DFT results

formula & space group & case & method & remark & surface energy [J/m2] \\
\hline
orthorhombic PbCdSnTe$_{3}$ & Imm2, #44 & (100) facet, 8.8 Å thick film & DFT-r2SCAN & - & 0.27 \\
NiAl5 & P4/mmm & (110) surface, 5.9 Å film & DFT-PBEsol & - & 1.34 \\
monoclinic Au$_{7}$Ag$_{5}$ & C2/m, #12 & (010) facet, 13.0 Å thick film & r2SCAN+D3(BJ)+SOC & doubtful: it includes the strain energy of another functional's geometry & 1.52 \\
zircon-type scandium vanadate & - & (110) facet, 4.8 Å thick film & DFT-r2SCAN & - & 0.87 \\
hexagonal La$_{3}$Rh$_{2}$AgIn$_{3}$ & P$\bar{6}$2m, #189 & (10$\bar{1}$0) facet, 19.6 Å thick film & DFT-HSE06 & doubtful: it includes the strain energy of another functional's geometry & 0.98 \\
YCu4 & I4/mmm & (001) surface, 4.4 Å film & HISS & doubtful: it includes the strain energy of another functional's geometry & 1.17 \\
rhombohedral Pb$_{4}$SnS$_{4}$Te & R3m, #160 & (11$\bar{2}$0) facet, 6.3 Å thick film & rSCAN & doubtful: it includes the strain energy of another functional's geometry & 0.45 \\
CoTi2S4 & C2/m & (001) surface, 10.2 Å film & DFT (LDA) & doubtful: it includes the strain energy of another functional's geometry & 1.83 \\
monoclinic InGa$_{3}$N$_{2}$As$_{2}$ & Cm, #8 & (010) facet, 9.0 Å thick film & DFT-PBEsol & - & -0.06 \\
TaCo6Ge6 & P6/mmm & (10-11) surface, 7.5 Å film & DFT-PBEsol & - & 1.76 \\
SnSi3C & Imm2 & (010) surface, 3.8 Å film & DFT-r2SCAN & - & 1.12 \\
orthorhombic MnFe$_{2}$Co$_{8}$Ni & Cmm2, #35 & (010) facet, 15.7 Å thick film & DFT-HSE06 & doubtful: it includes the strain energy of another functional's geometry & 1.40 \\